Relaxed structures from a DFT study of interstitial Zn at the Ga core of the 30° Shockley partial in GaP (F-43m)

They can include metastable forms and reference structures, such as a clean host or a free molecule. Learned potentials proposed many of the starting structures, and made any amorphous part.

The defect in the dipole's cell (Ga288P288Zn, charge +2), relaxed in r2SCAN:
577
Lattice="20.6184 -18.908 0.9328 19.5518 18.908 -0.8187 0 0 15.4207" pbc="T T T"
P 12.015 9.041 -0.336
Ga 27.618 9.831 -0.27
P 16.531 5.895 -0.169
Ga 25.431 6.68 -0.187
P 18.737 9.033 -0.151
P 25.408 9.033 -0.194
Ga 14.26 9.816 -0.22
P 14.286 12.186 -0.197
P 21.067 2.742 -0.058
Ga 16.594 3.539 -0.103
Ga 23.277 3.534 -0.08
P 23.219 5.889 -0.137
Ga 18.76 6.675 -0.137
Ga 20.963 9.817 -0.145
P 20.967 12.176 -0.113
Ga 16.53 12.964 -0.121
Ga 23.187 12.961 -0.139
P 23.211 15.32 -0.068
P 16.593 15.329 -0.036
Ga 18.838 16.132 -0.014
P 12.47 -0.443 0.148
P 18.97 -0.399 0.073
Ga 14.624 0.396 0.06
Ga 21.184 0.386 0.057
P 16.886 -3.541 0.211
Ga 19.102 -2.756 0.181
Ga 12.493 -2.808 0.284
Ga 25.824 -2.766 0.254
P 28.173 -6.672 0.399
P 30.445 -3.448 0.41
Ga 10.315 -6.057 0.456
Ga 30.415 -5.853 0.493
P 10.345 -3.744 0.462
P 8.069 -6.738 0.576
Ga 5.862 -2.788 0.693
Ga 32.735 -2.763 0.827
P 5.906 -0.412 0.827
Ga 3.76 0.425 0.932
P 39.644 -0.407 1.065
Ga 37.448 0.403 1.134
P 4.06 2.773 1.16
Ga 6.331 3.54 1.225
P 33.088 -0.426 1.282
P 6.385 5.902 1.326
Ga 31.033 0.635 1.376
Ga 33.215 3.643 1.45
P 33.215 5.978 1.482
Ga 8.64 6.655 1.508
P 9.213 -0.602 1.621
P 10.985 2.695 1.632
P 30.999 2.936 1.645
Ga 28.749 6.742 1.635
P 28.743 9.082 1.64
Ga 10.893 9.848 1.568
Ga 13.212 3.527 1.74
P 13.161 5.889 1.666
P 26.556 5.907 1.731
Ga 15.398 6.674 1.744
P 15.385 9.037 1.721
Ga 24.294 9.816 1.742
P 17.72 2.747 1.847
Ga 26.597 3.551 1.789
P 19.88 5.889 1.798
Ga 22.1 6.675 1.789
P 22.076 9.032 1.778
Ga 17.62 9.816 1.774
P 17.637 12.179 1.807
P 24.292 12.172 1.77
Ga 19.868 12.967 1.825
P 24.4 2.747 1.851
Ga 19.941 3.532 1.857
P 19.92 15.329 1.905
Ga 22.147 16.13 1.888
P 15.649 -0.4 2.04
P 22.323 -0.405 1.991
P 29.013 -0.369 1.955
Ga 11.304 0.372 2.001
Ga 17.858 0.392 1.998
Ga 24.528 0.391 1.974
P 18.017 -16.137 2.127
Ga 20.245 -15.339 2.094
P 20.235 -3.543 2.117
Ga 15.777 -2.757 2.14
Ga 22.456 -2.762 2.123
P 20.301 -12.979 2.169
Ga 15.883 -12.163 2.227
Ga 22.535 -12.194 2.181
P 15.874 -9.814 2.25
P 22.554 -9.832 2.209
Ga 18.096 -9.036 2.209
P 18.07 -6.68 2.194
P 24.786 -6.686 2.23
Ga 20.293 -5.9 2.18
P 13.573 -3.56 2.228
P 26.995 -3.527 2.215
Ga 24.791 -9.053 2.255
Ga 13.613 -5.917 2.269
Ga 27.023 -5.899 2.302
Ga 9.189 -2.889 2.314
Ga 29.237 -2.724 2.277
P 29.279 -9.87 2.401
Ga 11.419 -9.066 2.377
P 11.404 -6.72 2.404
P 31.534 -6.675 2.456
Ga 6.954 -5.956 2.515
P 6.973 -3.606 2.567
Ga 7.213 0.39 2.636
Ga 33.79 -5.937 2.66
P 33.849 -3.573 2.749
Ga 36.11 -2.78 2.835
P 2.737 -0.409 2.865
Ga 0.545 0.405 2.921
P 36.352 -0.416 3.05
P 7.498 2.708 3.141
Ga 34.188 0.422 3.195
P 34.267 2.793 3.345
Ga 32.099 6.735 3.432
Ga 9.779 3.44 3.486
P 9.774 5.831 3.467
P 29.868 5.999 3.542
P 12.015 9.036 3.52
Ga 29.869 3.669 3.589
Ga 12.012 6.656 3.569
Ga 14.258 9.814 3.64
Ga 27.625 9.849 3.58
P 14.349 2.741 3.709
P 27.713 2.776 3.714
P 16.526 5.888 3.688
P 23.223 5.895 3.714
Ga 18.757 6.672 3.719
Ga 25.434 6.691 3.662
P 18.739 9.032 3.704
P 25.413 9.045 3.657
Ga 20.966 9.819 3.71
P 14.283 12.182 3.665
P 20.979 12.181 3.742
Ga 16.524 12.962 3.737
Ga 23.203 12.971 3.715
P 21.068 2.745 3.792
Ga 16.584 3.529 3.756
Ga 23.275 3.539 3.769
P 16.582 15.325 3.824
P 23.256 15.335 3.786
Ga 18.823 16.126 3.847
P 18.997 -0.403 3.918
P 25.661 -0.398 3.911
Ga 14.473 0.391 3.938
Ga 21.196 0.389 3.9
Ga 27.862 0.42 3.876
P 21.337 -16.137 4.015
Ga 23.577 -15.34 4.028
Ga 19.112 -2.759 4.034
P 12.231 -0.418 4.045
Ga 16.931 -15.326 4.076
P 16.973 -12.968 4.139
P 23.643 -12.981 4.112
Ga 19.197 -12.184 4.106
P 19.205 -9.825 4.134
Ga 21.434 -9.044 4.133
P 21.415 -6.684 4.116
Ga 16.955 -5.903 4.123
Ga 23.647 -5.908 4.141
P 16.901 -3.547 4.064
P 23.595 -3.545 4.069
Ga 12.44 -2.77 4.143
Ga 25.823 -2.757 4.106
Ga 25.886 -12.204 4.177
P 25.915 -9.837 4.196
Ga 14.762 -9.043 4.19
P 14.739 -6.692 4.181
P 12.546 -9.837 4.271
Ga 28.159 -9.058 4.302
P 28.169 -6.677 4.255
Ga 10.26 -5.896 4.32
Ga 30.408 -5.854 4.349
P 10.221 -3.507 4.332
P 30.44 -3.462 4.269
P 8.059 -6.71 4.43
Ga 5.935 -2.79 4.543
P 6.185 -0.423 4.64
Ga 32.725 -2.74 4.663
Ga 3.94 0.396 4.758
P 39.601 -0.413 4.938
P 32.959 -0.4 4.999
Ga 37.417 0.402 5.003
P 4.09 2.758 5.007
Ga 6.349 3.528 5.067
P 6.394 5.895 5.17
Ga 33.188 3.65 5.29
P 33.215 5.985 5.339
Zn 30.975 0.636 5.417
Ga 8.644 6.654 5.357
Ga 10.893 9.847 5.422
P 10.943 2.671 5.512
P 30.993 2.912 5.462
P 13.149 5.872 5.526
Ga 28.743 6.758 5.478
P 28.739 9.093 5.491
Ga 13.192 3.503 5.605
Ga 26.578 3.565 5.628
P 26.549 5.919 5.583
Ga 15.391 6.664 5.602
Ga 22.102 6.673 5.643
P 15.382 9.029 5.578
P 22.076 9.029 5.633
Ga 17.619 9.812 5.629
Ga 24.294 9.812 5.596
P 24.288 12.165 5.631
P 17.726 2.746 5.699
P 24.386 2.75 5.7
Ga 19.944 3.532 5.709
P 19.883 5.888 5.652
P 17.639 12.175 5.66
Ga 19.871 12.966 5.678
Ga 22.153 16.135 5.73
P 15.67 -0.405 5.838
P 22.299 -0.407 5.842
P 28.985 -0.387 5.819
Ga 17.872 0.392 5.821
Ga 24.496 0.392 5.805
P 19.925 15.328 5.753
P 18.012 -16.138 5.985
Ga 20.238 -15.337 5.953
P 20.297 -12.978 6.026
Ga 22.528 -12.191 6.038
Ga 20.291 -5.902 6.038
P 13.576 -3.564 6.05
P 20.23 -3.544 5.976
Ga 15.78 -2.761 5.979
Ga 22.45 -2.763 5.975
Ga 15.88 -12.159 6.081
P 15.874 -9.811 6.11
P 22.549 -9.831 6.065
Ga 24.786 -9.056 6.112
Ga 18.096 -9.035 6.067
P 18.068 -6.68 6.054
P 24.777 -6.693 6.085
Ga 13.618 -5.92 6.108
P 26.977 -3.545 6.067
Ga 29.205 -2.721 6.114
Ga 11.176 0.363 6.051
Ga 11.418 -9.067 6.197
P 11.407 -6.723 6.195
Ga 27.012 -5.91 6.155
P 29.28 -9.872 6.253
P 31.531 -6.678 6.31
Ga 6.95 -5.969 6.385
Ga 9.158 -2.887 6.383
Ga 33.781 -5.924 6.515
P 6.95 -3.624 6.462
P 33.83 -3.555 6.6
Ga 36.092 -2.778 6.689
P 2.764 -0.402 6.661
Ga 0.563 0.404 6.736
Ga 7.084 0.408 6.69
P 36.267 -0.409 6.902
Ga 34.071 0.417 6.95
P 7.462 2.736 7.018
P 9.157 -0.596 7.069
P 34.246 2.78 7.177
Ga 29.845 3.685 7.348
P 9.766 5.844 7.325
Ga 32.088 6.753 7.279
Ga 9.757 3.461 7.355
P 29.857 6.014 7.39
Ga 12.009 6.659 7.425
P 12.015 9.039 7.375
Ga 27.619 9.831 7.44
P 27.693 2.784 7.546
P 16.533 5.894 7.543
Ga 25.429 6.687 7.518
P 25.408 9.037 7.516
Ga 14.258 9.819 7.493
P 14.283 12.19 7.516
Ga 27.758 0.423 7.621
P 14.372 2.74 7.563
Ga 16.596 3.538 7.608
Ga 23.271 3.534 7.624
P 23.219 5.89 7.572
Ga 18.762 6.673 7.574
P 18.739 9.031 7.559
Ga 20.965 9.814 7.566
P 20.97 12.173 7.598
Ga 16.528 12.965 7.588
Ga 23.19 12.959 7.572
P 23.214 15.317 7.643
P 25.591 -0.407 7.749
P 21.063 2.742 7.651
P 16.588 15.33 7.669
Ga 18.833 16.132 7.696
P 18.966 -0.4 7.78
Ga 14.627 0.396 7.771
Ga 21.178 0.386 7.76
P 21.343 -16.139 7.864
Ga 16.915 -15.336 7.925
Ga 23.585 -15.344 7.873
P 23.584 -3.552 7.924
P 16.885 -3.541 7.921
Ga 19.101 -2.756 7.89
Ga 25.807 -2.761 7.949
P 12.472 -0.442 7.859
P 16.965 -12.977 7.992
P 23.645 -12.984 7.959
Ga 19.191 -12.19 7.962
Ga 25.89 -12.215 8.026
P 19.202 -9.831 7.989
P 25.915 -9.845 8.049
Ga 14.752 -9.036 8.045
Ga 21.43 -9.05 7.99
P 14.725 -6.683 8.039
P 21.412 -6.69 7.972
Ga 16.945 -5.898 7.98
Ga 23.641 -5.913 7.996
Ga 12.494 -2.807 7.995
P 12.527 -9.807 8.128
P 28.164 -6.683 8.109
P 30.419 -3.474 8.109
Ga 28.157 -9.065 8.157
Ga 10.316 -6.056 8.168
Ga 30.404 -5.866 8.202
P 10.347 -3.743 8.174
P 8.07 -6.738 8.287
Ga 5.865 -2.79 8.404
Ga 32.688 -2.747 8.514
P 5.91 -0.413 8.539
Ga 3.765 0.424 8.644
P 39.618 -0.405 8.775
Ga 37.411 0.4 8.826
P 32.911 -0.38 8.873
P 4.062 2.772 8.872
Ga 6.332 3.539 8.937
P 6.386 5.901 9.037
Ga 33.181 3.621 9.122
P 33.202 5.962 9.181
Ga 8.64 6.654 9.219
P 9.215 -0.603 9.333
P 10.986 2.695 9.343
P 30.941 2.948 9.259
Ga 28.746 6.748 9.337
Ga 10.894 9.844 9.279
P 13.161 5.889 9.377
P 26.55 5.917 9.441
P 15.386 9.037 9.431
P 28.741 9.086 9.357
P 28.849 -0.411 9.547
Ga 30.904 0.644 9.457
Ga 13.213 3.527 9.451
Ga 26.582 3.565 9.473
P 19.882 5.888 9.51
Ga 15.399 6.673 9.455
Ga 22.102 6.673 9.5
P 22.078 9.03 9.49
Ga 17.622 9.816 9.483
Ga 24.296 9.815 9.454
P 17.638 12.179 9.514
P 24.294 12.17 9.482
Ga 19.869 12.966 9.534
P 17.723 2.745 9.56
P 24.391 2.749 9.559
Ga 19.943 3.53 9.57
P 19.92 15.329 9.612
Ga 22.148 16.13 9.597
P 22.302 -0.408 9.702
Ga 11.306 0.373 9.712
Ga 17.862 0.391 9.71
Ga 24.497 0.392 9.668
P 18.006 -16.142 9.832
Ga 20.238 -15.343 9.804
P 20.229 -3.546 9.828
Ga 22.449 -2.765 9.831
P 15.652 -0.4 9.752
P 20.296 -12.983 9.88
Ga 15.871 -12.172 9.93
Ga 22.53 -12.199 9.892
P 22.549 -9.837 9.92
Ga 18.091 -9.041 9.918
P 18.066 -6.685 9.905
P 24.775 -6.695 9.939
Ga 20.289 -5.904 9.891
P 13.573 -3.56 9.94
P 26.963 -3.544 9.918
Ga 15.779 -2.757 9.851
P 15.868 -9.821 9.959
Ga 24.785 -9.06 9.965
Ga 13.613 -5.917 9.98
Ga 27.01 -5.913 10.008
Ga 9.191 -2.889 10.025
Ga 29.193 -2.742 9.951
P 29.279 -9.872 10.112
Ga 11.418 -9.066 10.089
P 11.405 -6.72 10.117
P 31.532 -6.678 10.163
Ga 6.956 -5.958 10.227
P 6.974 -3.608 10.278
Ga 7.216 0.389 10.347
Ga 33.782 -5.92 10.366
P 33.828 -3.542 10.446
Ga 36.101 -2.787 10.537
P 2.732 -0.409 10.571
Ga 0.539 0.405 10.621
P 36.299 -0.42 10.75
Ga 34.118 0.395 10.823
P 7.5 2.708 10.852
P 34.233 2.768 11.029
Ga 32.103 6.725 11.133
Ga 9.78 3.441 11.197
Ga 29.843 3.683 11.222
P 9.774 5.831 11.178
P 12.016 9.037 11.231
P 29.867 6.004 11.259
Ga 12.013 6.656 11.28
Ga 14.258 9.818 11.346
Ga 27.624 9.849 11.295
P 14.35 2.74 11.421
P 27.697 2.78 11.405
P 16.527 5.888 11.398
P 23.223 5.894 11.429
Ga 18.758 6.671 11.43
Ga 25.434 6.689 11.376
P 18.739 9.032 11.414
P 25.414 9.044 11.373
Ga 20.966 9.818 11.421
P 14.282 12.19 11.367
Ga 16.526 12.961 11.443
Ga 23.203 12.971 11.426
Ga 27.778 0.424 11.47
P 21.072 2.744 11.508
Ga 16.586 3.528 11.467
Ga 23.28 3.538 11.483
P 20.979 12.181 11.452
P 16.583 15.324 11.525
P 23.256 15.335 11.495
P 18.999 -0.404 11.634
P 25.612 -0.409 11.621
Ga 14.475 0.391 11.65
Ga 21.199 0.388 11.62
Ga 18.823 16.127 11.551
P 21.335 -16.138 11.723
Ga 23.576 -15.34 11.738
Ga 19.112 -2.761 11.747
Ga 16.912 -15.339 11.773
P 16.959 -12.98 11.844
P 23.642 -12.981 11.822
Ga 19.188 -12.192 11.814
P 19.199 -9.832 11.843
Ga 21.429 -9.05 11.844
P 21.411 -6.689 11.827
Ga 16.953 -5.906 11.834
P 23.586 -3.551 11.782
P 16.9 -3.549 11.776
Ga 25.812 -2.765 11.813
P 12.232 -0.418 11.757
Ga 25.886 -12.205 11.887
P 25.915 -9.837 11.906
Ga 14.761 -9.048 11.899
P 14.738 -6.697 11.892
Ga 23.642 -5.913 11.853
Ga 12.441 -2.77 11.854
Ga 31.037 0.671 11.876
P 12.546 -9.845 11.982
Ga 28.159 -9.058 12.012
P 28.167 -6.675 11.963
Ga 10.26 -5.896 12.032
P 10.222 -3.508 12.044
P 30.424 -3.459 11.96
P 8.059 -6.711 12.144
Ga 30.408 -5.862 12.053
Ga 5.935 -2.789 12.253
P 6.184 -0.423 12.348
Ga 32.701 -2.763 12.381
Ga 3.938 0.397 12.464
P 39.589 -0.41 12.634
Ga 37.405 0.41 12.691
P 4.09 2.759 12.716
P 32.959 -0.396 12.835
Ga 6.349 3.529 12.777
P 6.395 5.896 12.881
Ga 33.208 3.608 12.998
P 33.201 5.95 13.048
Ga 8.645 6.656 13.067
Ga 10.895 9.85 13.132
P 10.943 2.671 13.223
P 30.98 2.848 13.153
P 13.15 5.873 13.236
Ga 28.741 6.75 13.195
P 28.741 9.087 13.206
Ga 13.192 3.503 13.316
Ga 26.594 3.553 13.348
P 26.552 5.908 13.298
Ga 15.391 6.664 13.31
P 15.382 9.03 13.284
P 22.075 9.029 13.345
Ga 17.619 9.813 13.338
Ga 24.293 9.812 13.309
P 24.287 12.166 13.342
P 28.985 -0.373 13.422
P 17.727 2.746 13.411
P 24.398 2.748 13.419
Ga 19.946 3.532 13.422
P 19.882 5.888 13.364
Ga 22.102 6.673 13.355
P 17.638 12.177 13.369
Ga 19.87 12.967 13.386
Ga 22.152 16.136 13.438
P 15.67 -0.406 13.55
Ga 17.873 0.392 13.535
Ga 24.509 0.394 13.539
P 19.924 15.33 13.46
P 22.31 -0.407 13.566
P 18 -16.135 13.687
Ga 20.233 -15.336 13.658
P 20.294 -12.978 13.734
Ga 22.528 -12.189 13.747
Ga 20.29 -5.905 13.75
P 20.232 -3.546 13.689
Ga 15.779 -2.762 13.691
Ga 22.453 -2.765 13.692
Ga 15.873 -12.179 13.79
P 15.867 -9.826 13.82
P 22.551 -9.828 13.775
Ga 24.789 -9.051 13.822
Ga 18.091 -9.043 13.777
P 18.065 -6.686 13.765
P 24.784 -6.684 13.796
Ga 13.617 -5.922 13.819
P 13.576 -3.566 13.761
P 26.988 -3.526 13.777
Ga 29.229 -2.734 13.827
Ga 11.175 0.363 13.761
Ga 11.419 -9.072 13.907
P 11.407 -6.728 13.906
Ga 27.023 -5.9 13.866
P 29.281 -9.869 13.964
P 31.533 -6.67 14.018
Ga 6.948 -5.967 14.097
Ga 9.157 -2.886 14.093
Ga 33.788 -5.927 14.222
P 6.949 -3.622 14.173
P 33.841 -3.553 14.307
Ga 36.11 -2.785 14.397
P 2.761 -0.401 14.365
Ga 0.56 0.407 14.437
Ga 7.082 0.408 14.399
Ga 30.938 0.652 14.376
P 36.327 -0.419 14.611
P 7.462 2.736 14.728
P 9.155 -0.596 14.778
Ga 34.169 0.422 14.785
P 34.254 2.787 14.91
P 9.766 5.844 15.035
Ga 32.102 6.747 14.995
Ga 9.757 3.461 15.065
P 29.872 6 15.099
Ga 12.009 6.661 15.135
Ga 29.859 3.676 15.164
P 14.371 2.74 15.273
P 27.715 2.761 15.274
Ga 27.826 0.398 15.419
P 25.641 -0.41 15.474
P 21.341 -16.137 15.569
Ga 16.929 -15.331 15.641
Ga 23.584 -15.342 15.58
P 23.596 -3.548 15.637
P 16.968 -12.974 15.705
P 23.646 -12.981 15.668
Ga 19.195 -12.188 15.672
Ga 25.892 -12.211 15.736
P 19.205 -9.829 15.7
Ga 21.433 -9.047 15.701
P 14.725 -6.685 15.749
P 21.417 -6.687 15.683
Ga 16.945 -5.899 15.69
Ga 23.647 -5.91 15.709
P 12.53 -9.813 15.837
P 25.919 -9.84 15.759
Ga 14.754 -9.039 15.755
Ga 28.162 -9.057 15.867
